compound, space group, case, functional, remark, ΔEf [eV]
ordered Mg0.5Zn1.5LaAl2, #115, "neutral vacancy on the zinc sublattice (V_{Zn}) (4-fold site), 30-atom cell, from the pure elements", N12, doubtful: it includes the strain energy of another functional's geometry, 2.56
Ge4Si9Sn, #160, "neutral vacancy on the germanium sublattice (V_{Ge}) (next to 1 Ge and 3 Si), 42-atom cell, from the pure elements", r²SCAN, -, 2.84
LaScRhSi2, I-4m2, "neutral Rh-on-Sc antisite, 25-atom cell, from the pure elements", SCAN+rVV10, doubtful: it includes the strain energy of another functional's geometry, -0.50
V2NbMoTe8, Pmm2, "neutral H interstitial, 24-atom cell, from the pure elements", HSE, doubtful: it includes the strain energy of another functional's geometry, -0.38
Cu3Hf5, #123, "neutral vacancy on the hafnium sublattice (V_{Hf}) (site 3 of 3), 32-atom cell, Hf-rich", GGA-PBEsol, -, 3.36
hexagonal Bi2Ge2Te5, -, "neutral vacancy on the tellurium sublattice (V_{Te}) (next to 3 Ge), 36-atom cell, from the pure elements", rVV10, -, 2.01
LaScZn2, #123, "neutral interstitial oxygen atom (O_{i}), 32-atom cell, from the pure elements", MACE-MPA-0 (machine-learned potential), -, -4.61
Hf4VC5, I4/mmm, "neutral Hf vacancy (site 2 of 2), 50-atom cell, from the pure elements", r²SCAN, -, 8.59
In2Al5P2As5, Cm, "neutral P-on-In antisite (next to 4 As), 42-atom cell, from the pure elements", SevenNet-0 (machine-learned potential), -, 0.94
Al3As2Ga3P4, #6, "neutral aluminum interstitial (Al_{i}), 24-atom cell, from the pure elements", DFT-LDA, doubtful: it includes the strain energy of another functional's geometry, 2.52
Pb3S4Sn, #6, "neutral vacancy on the sulfur sublattice (V_{S}) (site 4 of 4), 32-atom cell, from the pure elements", rVV10, -, 2.22
In6Pd, #123, "neutral indium interstitial (In_{i}), 28-atom cell, Pd-rich", r2SCAN+D3(BJ)-ATM+SOC, doubtful: it includes the strain energy of another functional's geometry, 0.72
ordered HfSnS3.5Se0.5, #156, "neutral vacancy on the hafnium sublattice (V_{Hf}) (site 1 of 2), 36-atom cell, from the pure elements", DFT-LDA, doubtful: it includes the strain energy of another functional's geometry, 7.14
Hf3S3Se7Sn2, #156, "neutral vacancy on the selenium sublattice (V_{Se}) (site 5 of 7), 45-atom cell, from the pure elements", rVV10, -, 0.91
Pt12ScSn3, #123, "neutral vacancy on the platinum sublattice (V_{Pt}) (site 1 of 5), 32-atom cell, from the pure elements", HSE, doubtful: it includes the strain energy of another functional's geometry, 2.43
In4Ga2PAs5, Pmm2, "neutral In vacancy (site 3 of 4), 24-atom cell, from the pure elements", GGA-PBEsol, -, 3.33